{"formula": "alpha-HIO₃", "xc": "r2SCAN and r2SCAN+rVV10", "remark": "signs depend on the cell's orientation", "ionic contribution to the clamped EO tensor element r52 [pm/V]": -5.28, "ionic contribution to the clamped EO tensor element r63 [pm/V]": -4.48, "ionic contribution to the clamped EO tensor element r41 [pm/V]": -3.72}
{"formula": "CdZn₃S₄", "sg": "P-43m, No. 215", "xc": "r²SCAN", "remark": "signs depend on the cell's orientation", "ionic contribution to the clamped EO tensor element r41 [pm/V]": -0.68}
{"formula": "β-Cu2HgI4", "sg": "I-42m", "xc": "r2SCAN and r2SCAN+rVV10", "remark": "signs depend on the cell's orientation", "ionic contribution to the clamped EO tensor element r41 [pm/V]": 5.25, "ionic contribution to the clamped EO tensor element r63 [pm/V]": 4.39}
{"formula": "Cu₃NbSeS₃", "sg": "R3m, No. 160", "xc": "r²SCAN", "remark": "signs depend on the cell's orientation", "ionic contribution to the clamped EO tensor element r33 [pm/V]": 0.07, "ionic contribution to the clamped EO tensor element r13 [pm/V]": -0.02, "ionic contribution to the clamped EO tensor element r51 [pm/V]": -0.08, "ionic contribution to the clamped EO tensor element r22 [pm/V]": -0.07}
{"formula": "YAlSe3", "sg": "Pm", "xc": "r2SCAN and r2SCAN+rVV10", "remark": "signs depend on the cell's orientation", "ionic contribution to the clamped EO tensor element r11 [pm/V]": -2.98, "ionic contribution to the clamped EO tensor element r31 [pm/V]": 2.50, "ionic contribution to the clamped EO tensor element r21 [pm/V]": -2.42, "ionic contribution to the clamped EO tensor element r13 [pm/V]": 0.96, "ionic contribution to the clamped EO tensor element r51 [pm/V]": 0.78, "ionic contribution to the clamped EO tensor element r33 [pm/V]": -0.34}
{"formula": "CaLaAl3O7", "sg": "P21", "xc": "r²SCAN", "remark": "signs depend on the cell's orientation", "ionic contribution to the clamped EO tensor element r63 [pm/V]": 0.46, "ionic contribution to the clamped EO tensor element r52 [pm/V]": 0.44, "ionic contribution to the clamped EO tensor element r43 [pm/V]": 0.38, "ionic contribution to the clamped EO tensor element r32 [pm/V]": -0.35, "ionic contribution to the clamped EO tensor element r41 [pm/V]": 0.12, "ionic contribution to the clamped EO tensor element r12 [pm/V]": 0.19}
{"formula": "kesterite Ag₂ZnSiSe₄", "xc": "r²SCAN", "remark": "signs depend on the cell's orientation", "ionic contribution to the clamped EO tensor element r41 [pm/V]": -1.10, "ionic contribution to the clamped EO tensor element r63 [pm/V]": -0.84, "ionic contribution to the clamped EO tensor element r51 [pm/V]": 0.20, "ionic contribution to the clamped EO tensor element r13 [pm/V]": -0.14}
{"formula": "Al3AsTe3", "sg": "Cm", "xc": "r2SCAN and r2SCAN+rVV10", "remark": "signs depend on the cell's orientation", "ionic contribution to the clamped EO tensor element r42 [pm/V]": 0.44, "ionic contribution to the clamped EO tensor element r23 [pm/V]": -0.05, "ionic contribution to the clamped EO tensor element r31 [pm/V]": 0.18, "ionic contribution to the clamped EO tensor element r53 [pm/V]": -0.16, "ionic contribution to the clamped EO tensor element r21 [pm/V]": 0.29, "ionic contribution to the clamped EO tensor element r62 [pm/V]": 0.08}